formula & case & method & remark & ΔE$_B$(O 1s, initial state) with respect to the pristine-film O average [eV] & O 1s binding energy shift in the initial-state approximation, relative to the same atom without the defect [eV] \\
\hline
amorphous InGaZnO4 of low density (5.24 g/cm³) & O atom (bonded to 2 In and 1 Ga; 3.94 Å from the defect) at an O vacancy (charge 0; the missing O was bonded to 1 In and 3 Zn; nearest metals Zn at 1.8 Å, In at 1.9 Å, Zn at 2.3 Å and Zn at 2.7 Å) & r2SCAN meta-GGA & not checked against measurements; a learned potential made the glass; with the core hole its sign may differ & -0.03 & -0.04 \\